First-principles data

compound & symmetry & case & functional & vacuum work function [eV] \\
\hline
SnNi2Sb(11-20) & P-6m2, #187 & 9.8 Å thick & HSE06 hybrid DFT & 4.74 \\